{"compound": "an O vacancy near the interface of SiO2 on Si(001) under 1.5% biaxial tension", "system": "0.3 Å into the Si from interface 1, at a site bonded to 2 Si", "method": "HISS", "remark": "one site in one model; shallow levels aren't counted", "stable charge q for EV ≤ EF ≤ EC of Si [e]": 0.00}
{"compound": "hydrolytic cleavage in water, aided by NH3, of the silicon–fluorine bond of fluorinated SiO2 modeled as a Si(OSiH3)3–F cluster", "system": "3 additional explicit water molecules, 1 M etchant, associative mechanism", "method": "ωB97M-V/SMD//B3LYP-D4", "remark": "this method missed its lab check", "electronic energy of the pre-reaction complex with respect to the separated reactants [kJ mol⁻¹]": -38.3, "electronic energy of transition state 1 (silicon–oxygen bond formation) referenced to the infinitely separated reactants [kJ mol⁻¹]": -27.7, "electronic energy ΔE of the first intermediate (an adduct) with the separated reactants as zero [kJ mol⁻¹]": -37.8, "second-step (H transfer) transition-state electronic energy relative to the reactants at infinite separation [kJ mol⁻¹]": -34.4, "electronic energy of the addition intermediate Int2 relative to the separated-reactant asymptote [kJ mol⁻¹]": -77.3, "ΔE(TS3, Si–F cleavage) relative to isolated reactants [kJ mol⁻¹]": -55.6}
{"compound": "AlMe2(OiPr) adsorbed on bare Ta(110)", "system": "intact molecule, surface coverage 0.81 nm^-2", "method": "r2SCAN+rVV10", "remark": "at best metastable, as a reacted form is lower in r2SCAN+rVV10", "maximum adsorption-induced C–O bond length change [Å]": 0.045}
{"compound": "carbon dangling bond (three silicon neighbors) with added fluorine near the interface between SiO2 and the (11-20) face of 4H-SiC", "system": "0.9 Å on the 4H-SiC side of interface 1", "method": "DFT (r2SCAN)", "remark": "one site in one model; shallow levels aren't counted; a lower structure may be missing", "equilibrium defect charge for any Fermi-level position in the band gap of 4H-SiC [e]": 0.00}
{"compound": "4H-carborundum", "system": "chlorine incorporated on the carbon sublattice, C(h) site, total magnetization 1 μ_B (q = +2) and 0 μ_B (q = +1)", "method": "DFT (r2SCAN)", "remark": "the spin is unsure; such barriers missed their lab check, and real ones can be far lower", "classical thermal barrier for hole capture from the 1D configuration-coordinate model, starting charge state +1 [eV]": 0.92, "Marcus barrier height for hole trapping at the defect with charge +1 [eV]": 1.57}
{"compound": "amorphous In-Ga-Zn oxide (In:Ga:Zn = 4:1:1)", "system": "In atom (neighbours O at 2.15, 2.16, 2.18, 2.26, 2.28 and 2.31 Å; nearest metal In at 3.14 Å; 2.4 Å from the defect) at an O vacancy holding one H (charge 0; as H on metal; the missing O was bonded to 1 In and 2 Ga; nearest metals In at 1.9 Å, Zn at 2.0 Å, In at 2.4 Å, In at 2.5 Å and Ga at 3.4 Å)", "method": "DFT (r2SCAN)", "remark": "a learned potential made the glass; the structure isn't a minimum in HSE06; this form is never the stable one in HSE06", "s-orbital spin population in the atom's PAW sphere [electrons]": -0.001, "on-site p spin magnetisation within the PAW radius [electrons]": -0.001, "d-orbital spin population in the atom's PAW sphere [electrons]": 0.001}
{"compound": "[IrCl6]³⁻(aq)", "system": "octahedral structure, 2S + 1 = 1", "method": "B3LYP-D4/C-PCM with 12 explicit outer waters", "d_avg(Ir–Cl) [Å]": 2.410, "number of H-bonds donated to outer-shell waters": 0.00, "H-bond count with outer waters (solute as acceptor)": 10}
{"compound": "am-Al2O3 with a surface OH concentration of 7.2 per nm²", "system": "S atom (bonded to O and Al of the surface; accepting an H bond from O) of reacted atomic S (turned into HOS (with OH from the slab, on Al)), coverage 0.90 × 10¹⁴ cm⁻²", "method": "HSE06 ΔSCF on r2SCAN+rVV10 geometries", "remark": "not checked against measurements; one small patch, and a learned potential made the glass; the surface is metastable, as it has a lower form; other products may be lower; less sure, as electrons probably drifted into a level that the hole pulls down", "XPS chemical shift of S 2p3/2 vs. S bonded to 2 H in H2S(g) [eV]": -1.74}
{"compound": "gaseous AlF3(OMe2)", "system": "name: (dimethyl ether)trifluoroaluminium", "method": "binary-encounter-Bethe (BEB) theory on Hartree-Fock orbitals with an ωB97M-V threshold", "remark": "not checked against measurements", "Maxwellian EII rate coefficient at kT_e = 2 eV [m³/s]": 3.5e-17, "Maxwellian EII rate coefficient at kT_e = 3 eV [m³/s]": 5.4e-16, "Maxwellian EII rate coefficient at kT_e = 5 eV [m³/s]": 6e-15, "Maxwellian EII rate coefficient at kT_e = 10 eV [m³/s]": 4.8e-14}
{"compound": "clean (110) facet of W", "system": "1,2-ethanedithiol adsorbed, surface cell area 1.13 nm²", "method": "r2SCAN+rVV10", "minimum S(molecule)–W(surface) distance [Å]": 2.42, "total Bader charge of the adsorbed molecule [e]": -0.51}
{"compound": "InGaZnO4 in a low-density amorphous state at 5.53 g/cm³", "system": "Ga atom (with a share of the trapped electrons; neighbours O at 1.87, 1.87 and 1.88 Å; nearest metal In at 2.60 Å; 3.42 Å from the defect) at interstitial H (charge -1; as a hydroxyl; nearest metals Zn at 2.3 Å, In at 2.6 Å, Zn at 2.9 Å, In at 2.9 Å and Ga at 2.9 Å)", "method": "HSE06 ΔSCF on r2SCAN geometries", "remark": "not checked against measurements; a learned potential made the glass; metals trap two of the electrons, and in HSE06 such forms are almost never as stable as charge +1; without the cell's charged background, about 0.2 eV higher per unit of positive charge", "Ga 2p core-level binding energy shift relative to the Ga average in the defect-free film [eV]": -0.32}
{"compound": "clean (0001) facet of Ru", "system": "reaction [C5H6O2]H* + Hf(NMe2)4 → [C5H6O2]Hf(NMe2)3* + HNMe2 (Hf(NMe2)4 = tetrakis(dimethylamido)hafnium) at a full inhibitor layer of acetylacetone (enol) (bound by Hacac → C5H7O2* + ½ H2; 2.5 per nm²), less one molecule per cell,, surface cell area 1.57 nm²", "method": "r2SCAN+rVV10", "remark": "an unconfirmed saddle", "reacting H···N separation at the transition state [Å]": 2.04, "reacting Hf···O separation at the transition state [Å]": 3.71, "reacting O···H separation at the transition state [Å]": 1.00, "reacting Hf···N separation at the transition state [Å]": 2.11}
{"compound": "V_O in a-In-Ga-Zn-O (In:Ga:Zn = 3:2:1)", "method": "DD-PBE0", "remark": "a learned potential made the glass; not checked against measurements", "SD over samples of the (+2/0) charge-transition level between the most stable sites of each charge [eV]": 0.18}
{"compound": "amorphous In-Ga oxide (In:Ga = 2:1)", "system": "In atom (neighbours O at 2.10, 2.15, 2.16, 2.20, 2.25 and 2.46 Å; nearest metal In at 3.13 Å; 5.1 Å from the defect) at an O vacancy (charge +1; the missing O was bonded to 2 In and 1 Ga; nearest metals In at 1.8 Å, In at 2.1 Å, Ga at 2.6 Å, Ga at 3.2 Å and Ga at 3.4 Å)", "method": "DFT (r2SCAN)", "remark": "a learned potential made the glass; this form is never the stable one in HSE06", "s-orbital spin population in the atom's PAW sphere [electrons]": 0.005, "on-site p spin magnetisation within the PAW radius [electrons]": 0.003, "d-orbital spin population in the atom's PAW sphere [electrons]": 0.001}
{"compound": "La2Cu2In", "space_group": "P4/mbm", "system": "r2SCAN structure", "method": "PBEsol + Boltzmann transport with a constant relaxation time", "remark": "the same calculation in r2SCAN missed its lab check on Hall coefficients for a constant mean free path; the mean Hall coefficient's sign depends on the scattering that is assumed", "normal Hall coefficient at 295 K (low field along a, negative for n-type conduction) [×10⁻¹⁰ m³/C]": -1.42, "ordinary Hall coefficient R0 in the low-field limit (T = 295 K, H ∥ c, negative for electrons) [×10⁻¹⁰ m³/C]": -0.231, "orientation-averaged normal Hall coefficient at 295 K (low field, negative for n-type conduction) [×10⁻¹⁰ m³/C]": -1.02}
{"compound": "baddeleyite (zirconium oxide)", "system": "argon in an interstitial position, growth conditions chosen to minimise the dopant's formation energy, Ar chemical potential 0 eV referenced to the element", "method": "r2SCAN with HSE06 band edges", "remark": "a lower state may be missing; an unsure finite-size correction; not checked against measurements", "E_form at the VBM (q = +4) [eV]": 3.57, "E_form at the VBM (q = +3) [eV]": 4.00}
{"compound": "gaseous VCl2(NHMe)", "system": "name: dichloro(methylamido)vanadium", "method": "ωB97M-V//ωB97X-D3(BJ)", "remark": "not checked against measurements", "adiabatic electron affinity [eV]": 2.02}
{"compound": "α-quartz SiO2", "space_group": "P3221", "system": "interstitial K, net spin 1 μB at charge 0 and 0 μB at charge -1, in a metastable form at charge 0", "method": "DD-r2SCAN", "remark": "one charge is never the lowest (negative U)", "ΔQ (0/-1) [amu^½ Å]": 6.32, "maximum ionic displacement between the 0 and -1 charge states [Å]": 0.43}
{"compound": "the reaction IrF6* → IrF5* + F* on Ir(111) precovered with 11.6 Al per nm²", "system": "1.03 nm² cell", "method": "rev-vdW-DF2", "remark": "this method missed its lab check on clean surfaces' barriers; the surface itself rearranges; an adsorbed state may be short-lived; it may split as it lands; the search may have missed a lower arrangement of the layer; no saddle was found on the path; further bonds break past the saddle", "forward barrier on the proposed reaction coordinate, measured from the adsorbed reactant [eV]": 0.00}
{"compound": "initially clean wurtzite ZnO(10-10) surface after adsorption of 6.0 HBr molecules per nm²", "system": "1.34 nm² supercell", "method": "r2SCAN+rVV10", "remark": "a rebuilt layer, which a real surface needn't reach", "avg. Bader partial charge, added Br on 1 Zn [e]": -0.57, "r(Br-Zn), average bond length for added Br atoms bonded to 1 Zn [Å]": 2.350}
{"compound": "hafnium(IV) carbide", "space_group": "No. 225", "system": "solute Cu atoms, chemical-potential range limited by precipitation of the pure elements or by vacancies forming spontaneously, without other compounds as competing phases", "method": "PBEsol on r2SCAN geometries", "remark": "the same calculation in r2SCAN missed its lab check", "Q (V_C mechanism, equilibrium, Hf-rich, from the most stable site) [eV]": 3.19, "activation energy for C-vacancy-mediated diffusion at equilibrium under C-rich conditions, referenced to the most stable site [eV]": 4.41}
{"compound": "the reactant complex of the gas-phase oxygen transfer Ir(MeCp) + N2O → IrO(MeCp) + N2", "system": "triplet", "method": "ωB97X-D3(BJ)", "total spin population on the atoms of the first reactant": 0.98}
{"compound": "cubic rocksalt (B1) ZnO with 4.17% strontium substitution on the cation sublattice", "system": "0 GPa, Zn46Sr2O48 quasirandom supercell, single configuration", "method": "HSE06 on r2SCAN+rVV10 geometries", "remark": "this method missed its lab check", "calculated bandgap energy (counting any defect levels) [eV]": 2.83}
{"compound": "Ru-for-Pd substitution in amorphous Pd80Si20", "system": "mean value over the sites sampled", "method": "DFT (r2SCAN)", "remark": "not checked against measurements; a learned potential made the glass; some hops don't start from their lowest state; some hops differ from the host atom's; only 2 sites gave a value; sites were chosen for an easy hop of the host's atom", "Eb(solute–V_Pd), neighbouring pair, positive for attraction [eV]": -0.14}
{"compound": "neutral complex [ZrCl4(H2O)2] in water", "system": "octahedral structure, 2S + 1 = 1", "method": "B3LYP-D4/C-PCM with 12 explicit outer waters", "d_avg(Zr–Cl) [Å]": 2.473, "average zirconium–water bond length [Å]": 2.162, "number of H-bonds donated to outer-shell waters": 4, "H-bond count with outer waters (solute as acceptor)": 3}
{"compound": "Tm-doped tetragonal (P42/nmc) ZrO2 with Tm on 12.5% of cation sites and compensating vacancies on 3.12% of O sites", "system": "0 GPa, Zr28Tm4O62 quasirandom supercell, single configuration", "method": "DFT (LDA)", "remark": "the same calculation in r2SCAN+rVV10 missed its lab check", "tr(ε^S)/3 (static, relative)": 32.8, "lowest principal static dielectric constant at constant strain": 27.2, "intermediate principal value of the clamped static dielectric tensor": 34.0, "largest principal static dielectric constant at fixed strain": 37.3}
{"compound": "cubic indium monoarsenide", "space_group": "No. 216", "system": "manganese incorporated on the indium sublattice", "method": "DD-RSH-CAM", "remark": "this method missed its lab check", "highest stable charge state [e]": 0.00, "lowest stable defect charge state [e]": -1}
{"compound": "N at the coincidence interface of Ir(111) with two sheets of graphene", "system": "most stable site, one solute atom per 0.83 nm², matched at 13:16 surface cells, rotated by 13.9°, graphene strained by -0.5% and -0.5%", "method": "r2SCAN+rVV10", "remark": "an idealized interface, with no sites tried inside the graphene", "solute-to-nearest-Ir distance for the N solute [Å]": 1.93, "solute-to-nearest-C distance for the N solute [Å]": 2.59, "Bader charge of solute N [e]": -0.82, "atomic magnetic moment of the N solute, Hirshfeld partitioning [μ_B]": 0.00, "Voronoi volume of the N solute [Å^3]": 13.4}
{"compound": "pristine GaN(10-10)", "system": "etch step CH3F(g) → CH3 (on 1 N) + F (on 1 Ga) (CH3F breaking its C-F bond), cell area 0.99 nm²", "method": "r2SCAN+rVV10", "dipole change Δμ per cell along the outward surface normal (adsorbed-product state minus starting surface) [e Å]": -0.18}
{"compound": "amorphous HfO2 with 6.7 OH per nm²", "system": "reaction HfCl4 → HfCl3* + Cl* at a full inhibitor layer of hexanethiol (bound by HexSH + OH* → C6H13S* + H2O; 4.2 per nm²), less one molecule per cell,, 1.19 nm² cell", "method": "r2SCAN+rVV10", "remark": "not checked against measurements; one patch of a glass that a learned potential made", "adsorbed-product state energy with respect to the isolated reactants [eV]": -1.23}
{"compound": "isolated Ru atom on free-standing monolayer octahedral (1T) PtSe2 with one Pt site vacant", "system": "adsorbed from above", "method": "r2SCAN+rVV10", "remark": "this method missed its lab check", "signed height from the midplane of the layer, positive above [Å]": 2.35}
{"compound": "amorphous 2:3:1 indium-gallium-zinc oxide", "system": "O atom (of those within 4 Å) whose 1s level changes most at interstitial H (charge -1)", "method": "HSE06 on r2SCAN geometries", "remark": "such values missed their lab check; a learned potential made the glass; some sites include a lasting rearrangement of the glass; most sites probably have a lower form", "absolute value of C_Q(¹⁷O), averaged over 8 sites [MHz]": 4.41, "lowest absolute value of C_Q(¹⁷O) across 8 sites [MHz]": 2.67, "greatest magnitude of C_Q = e²qQ/h for ¹⁷O among 8 sites [MHz]": 6.72, "spread (1 s.d.) in the absolute value of the nuclear quadrupole coupling constant C_Q of ¹⁷O among 8 sites [MHz]": 1.17}